DFT results

When ordered Cd0.5Hg0.25Zn0.25Te (space group R3m) is calculated with GGA-PBEsol, the frequency of the lowest Γ-point optical mode (negative values denote imaginary frequencies) is 20.47 cm⁻¹ and the lattice contribution to the thermal conductivity normal to the c axis at 300 K is 2.486 W m-1 K-1.
When Na2BiInS4 (space group P2/m) is calculated with SevenNet-0 (machine-learned potential), the frequency of the lowest Γ-point optical mode (negative values denote imaginary frequencies) is 55.85 cm⁻¹.
When rock salt InN (+2.25% shear, axes [110] and [001]) is calculated with GFN1-xTB (tight binding), the frequency of the lowest Γ-point optical mode (negative values denote imaginary frequencies) is 254.1 cm⁻¹.
When Mg2PbSiAs4 (space group I-4) is calculated with GGA-PBEsol, the frequency of the lowest Γ-point optical mode (negative values denote imaginary frequencies) is 53.22 cm⁻¹.